compound & space group & case & theory & remark & result & measured \\
\hline
ordered Hg0.25Zn0.75S0.5Se0.5 & Pmm2 & - & PET-OMat-S (machine-learned potential) & - & volume 23 Å^3/atom & - \\
GaAs & - & - & r2SCAN & - & volumetric mass density 5.280 g/cc; average nearest-neighbor distance 2.454 angstrom; a-axis lattice constant 5.667 angstrom; average distance between As and its 4 nearest neighbours 2.454 angstrom & density 5.32 g/cm³ (cubic, 298 K), a = 5.653 Å (zincblende, 300 K) \\
SrMnRhAs2 & F222 & - & PBEsol & - & a-axis lattice constant 5.643 angstrom; b lattice parameter 5.646 angstrom; lattice constant c 11.92 angstrom; volumetric mass density 6.913 g/cc; average nearest-neighbor distance 2.581 angstrom & - \\
WNb5 & C2/m & - & PBEsol & - & mean density of states in a window of roughly ±0.2 eV centred on EF 1.184 states/eV per atom; Hill-averaged shear modulus GH 37.00 GPa; VRH Young's modulus 104.6 GPa; ν_VRH 0.413; longitudinal wave velocity of the polycrystalline aggregate 4.882 km/s; isotropic aggregate VS 1.880 km/s & - \\
HfTaGe & I4/mmm & - & MACE-MPA-0 (machine-learned potential) & - & volume 18 Å^3/atom & - \\
RbCsMgCl4 & I4mm & - & TASK & - & calculated energy gap 8.0 eV & - \\
Ir7Ru & P-6m2 & - & PBEsol & - & mean density of states in a window of roughly ±0.4 eV centred on EF 1.127 states/eV per atom; Hill-averaged shear modulus GH 164.3 GPa; VRH Young's modulus 431.4 GPa; maximum phonon frequency at Γ (simulation cell) 220.3 cm-1; mixing enthalpy (reference states: Ru and Ir, both in space group P63/mmc) -29.17 meV atom⁻¹; ν_VRH 0.313 & - \\
CsZnP & P-6m2 & - & PBEsol & doubtful & ε∞ (isotropic average) 8.588; isotropic average of the lattice thermal conductivity tensor at 300 K 4.111 W/mK; κ_lat ⊥ c at 300 K 5.199 W/mK; lattice contribution to the c-axis thermal conductivity at 300 K 1.935 W/mK; isotopically pure lattice thermal conductivity κ_pure at 300 K, averaged over x, y and z 4.237 W/mK; long-wavelength refractive index n∞ averaged over polarisation directions 2.930 & - \\
BiPO4 & Cmcm & at 8 GPa & AM05 & - & ε∞ (isotropic average) 4.311; long-wavelength refractive index n∞ averaged over polarisation directions 2.076 & - \\
cubic LaFeO3 & - & - & HSE06 & - & net magnetization 1.0 μ_B/atom & LaFeO3 (orthorhombic perovskite, Pnma): saturation moment per atom 0.0088 μB (single crystal, in a saturating field, weak ferromagnetic moment of canted antiferromagnet) \\
ordered Sc0.8In0.2N & I4/m & - & PET-OMat-S (machine-learned potential) & - & Hill-averaged shear modulus GH 129.1 GPa; VRH Young's modulus 313.7 GPa; single-crystal elastic constant C11 341.1 GPa; single-crystal elastic constant C12 100.2 GPa; single-crystal elastic constant C13 109.1 GPa; single-crystal elastic constant C33 331.3 GPa & - \\
ordered Cs1.5Rb0.5PdTe2 & C2 & - & PET-OMAD-S+D3(BJ) (machine-learned potential) & - & volume 34 Å^3/atom & - \\